At the rev-vdW-DF2 level, NH$_2$* on Al/Ru-terminated RuAl(110) (in-plane cell area 1.01 nm²) (remark: lies above a mixture of thinner and denser layers in rev-vdW-DF2) shows a surface work function at 12.8 adsorbates/nm² of 2.54 eV and a mean Bader charge per adsorbate at 12.8 per nm² of -0.56 e. According to PBEsol on rescaled r²SCAN geometries, a freestanding 0.63-nm-thick (110)-oriented thin film of PtAl$_2$ in Fm$\bar{3}$m (thickness of 3 atomic planes) (remark: this method missed its lab check on elements' work functions) has a WF of 4.59 eV. At the rev-vdW-DF2//r²SCAN+rVV10 level, initially bare Ag(111), after adsorbing 1.2 O per nm² (0.86 nm² cell) (remark: r2SCAN+rVV10 missed its lab check on level shifts) shows a work function (WF) of 5.10 eV and a ΔΦ relative to the unmodified surface of 0.37 eV. At the rev-vdW-DF2 level, Si/Ti-terminated Ti$_5$Si$_3$(0001) with an adlayer of O atoms (in-plane cell area 1.44 nm²) (remark: the surface itself rearranges; the program warned about an electronic state; may be far too high, as forms that rebuild the surface were set aside) shows a surface work function at 19.4 adsorbates/nm² of 5.38 eV and a mean Bader charge per adsorbate at 19.4 per nm² of -1.39 e. According to DFT-r2SCAN, a freestanding 1.18-nm-thick (100)-oriented thin film of Mo$_3$Al in Pm$\bar{3}$n (slab of 9 atomic layers ending in aluminum/molybdenum planes on both sides) (remark: this method missed its lab check on elements' work functions) has a WF of 4.67 eV. According to DFT-PBEsol, an isolated [110] wire in vacuum, 0.87 nm in diameter, of Co in Fm$\bar{3}$m (periodic cell containing 14 atoms) (remark: this method missed its lab check on elements' work functions) has a WF of 4.59 eV. According to DFT-r2SCAN, a freestanding 3.02-nm-thick (0001)-oriented thin film of MoP in P$\bar{6}$m2 (19 atomic planes, Mo termination on each side, ordered N adsorption on the top surface at 5.5 atoms nm⁻²) (remark: this method missed its lab check on elements' work functions) has a WF (avg. of top and bottom faces) of 4.47 eV. According to RPBE//r²SCAN+rVV10, the Mo(100) surface carrying 5.1 adsorbed hydrogen atoms per nm², with no termination before adsorption (surface area of 0.79 nm² per cell) (remark: a rebuilt layer, which a real surface needn't reach; r2SCAN+rVV10 missed its lab check on level shifts; r2SCAN+rVV10's magnetism here may be an artefact) has a work function (WF) of 4.32 eV and a ΔΦ relative to the unmodified surface of 0.41 eV. According to DFT-r2SCAN, a freestanding 2.25-nm-thick (010)-oriented thin film of TiSi$_2$ in Cmcm (16-atomic-layer slab, Si-terminated on both sides, unrelaxed spacing of 1.99 Å to the subsurface Ti layer) (remark: this method missed its lab check on elements' work functions) has a WF of 5.23 eV. According to DFT-PBEsol, an isolated [111] wire in vacuum, 0.47 nm in diameter, of Ni in Fm$\bar{3}$m (periodic cell containing 10 atoms) (remark: this method missed its lab check on elements' work functions) has a WF of 4.53 eV. At the RPBE on rescaled r²SCAN geometries level, a freestanding 1.28-nm-thick (0001)-oriented thin film of WC in P$\bar{6}$m2 (9 atomic planes, W termination on each side, ordered Cl adsorption on the top surface at 6.8 atoms nm⁻²) (remark: this method missed its lab check on elements' work functions) shows a WF (avg. of top and bottom faces) of 4.11 eV. According to DFT-r2SCAN, an isolated [111] wire in vacuum, 1.52 nm in diameter, of Ir in Fm$\bar{3}$m (periodic cell containing 85 atoms) (remark: this method missed its lab check on elements' work functions) has a WF of 4.90 eV.